Simulation summary

Formula  Space group  Case  Functional  Remark  Result  measured
Cu–0.15 at.% Zr alloy (150 nm grain size, Σ5(310) GBs)  -  -  PBE segregation energy in McLean's isotherm  -  residual solute concentration in the matrix 0.073 at%  -
TlCu2S2  I4/mmm  -  DFT-PBE  -  density 6.63 g/cm³; E_hull (compound itself excluded from the hull) -11 meV atom⁻¹; cohesive energy 3.29 eV atom⁻¹; density of states at the Fermi level 0.56 per eV per atom  -
neodymium orthophosphate (NdPO4)  C222, No. 21  -  DFT-PBEsol  4f moments left out  magnetization M 0.00 μ_B/atom  -
AlInAs2 on GaInAsSb at +0.25% strain, cation first  -  -  Ours   (LDA)  positive if it keeps its carrier in the second material  VBO 0.361 eV; ΔEc 0.426 eV  -
Sc2SiI2  R-3m, No. 166  -  r2SCAN+rVV10  -  interlayer sliding barrier 1.11 meV Å⁻²  -
LuCCl  C2/m, No. 12  compare: mixture  PBE against the same mixture  -  formation energy from competing phases (GGA-PBE) 99 meV atom⁻¹  -
Sr2ZnO2Cl2  I4/mmm, No. 139  -  DFT-HSE06  -  calculated direct band gap 5.07 eV  -
Po2O3(SO4)  Pmn21, No. 31  substitutional Bi impurity at the Po site  r2SCAN+rVV10, against HSE06's band edges  -  acceptor ionization energy of the dopant 0.96 eV; depth of the deepest CTL from the closest band edge 0.96 eV  -
(010) Ni2RuZnGa2 surface  Cmmm, No. 65  -  RPBE  -  RPBE adsorption energy of H -0.31 eV; CH3 adsorption energy (RPBE) 0.88 eV; H adsorption energy minus CH3 adsorption energy (RPBE) -1.19 eV  -
NpB2  P6/mmm  -  DFT-PBE  -  max. atomic moment 2.09 Bohr magnetons; saturation magnetic polarisation Js 0.00 T; abs(P(EF)) 0.0 %; lowest energy among non-FM spin configurations, referenced to FM -50 meV per magnetic atom  saturation moment per atom 0.1 μB (AlB2 type, approximate, magnetization)
Sr3(BO3)As  P63/mmc, No. 194  -  DFT-r2SCAN  -  volume 19.6 Å³/atom  -
Sr center in 4-nm-thick Ga22In14N36  -  -  HSE06 with charge correction, with the valence edge from PBE+U shifted to HSE06  -  defect energy level relative to the valence band maximum 0.8099 eV  -
PtIrCl8  C222, No. 21  -  DFT-HSE06  -  calculated direct band gap 2.46 eV  -
rubidium tantalate (RbTaO3)  P4mm, No. 99  -  DFT-r2SCAN  -  formation energy from the elements -2.83 eV atom⁻¹  -
ZrPd9H  Amm2, No. 38  spin polarisation off  DFT-r2SCAN  -  calculated VBM–CBM gap 0.00 eV  -
CdGeSe3  I-42d, No. 122  -  r2SCAN+rVV10  -  magnetization M 0.00 μ_B/atom  -